Crystal  Symmetry  System  Method  Remark  Energy of formation [eV per atom]
GdLuO3  P3m1, no. 156  SL with (m, n) = (1, 1)  r2SCAN  -  -3.8
FeWP2  P63/mmc, no. 194  -  PBEsol  -  -0.6
TiGaRuIr  R-3m, no. 166  SL with (m, n) = (2, 2)  PBEsol  -  -0.7
CsRbAg2Cd2Se4  P-4m2, no. 115  SL with (m, n) = (1, 1)  MACE-MPA-0+D3(BJ) (machine-learned potential)  -  -0.7
delafossite CuGaO2  -  -  r2SCAN  -  -1.5
Al2AsP  P-6m2, no. 187  SL with (m, n) = (1, 1)  r2SCAN  -  -0.4
CeSnO4  P4/mmm  1 + 1 superlattice  MS-PBEl  -  -2.3
Ti2Tc2NiPdAl2  P-4m2, no. 115  SL with (m, n) = (1, 1)  HSE06  doubtful: it includes the strain energy of another functional's geometry  -0.8
KGaOS  Pmm2, no. 25  -  r2SCAN  -  -1.4
CoPdGe2  Pmc21, no. 26  SL with (m, n) = (1, 1)  HSE06  doubtful: it includes the strain energy of another functional's geometry  -0.3
MgSnO3  Cmcm, no. 63  -  MS0  -  -2.1
LuScMn2Ru2Si2Ge2  C222  1 + 1 superlattice  r2SCAN  -  -0.7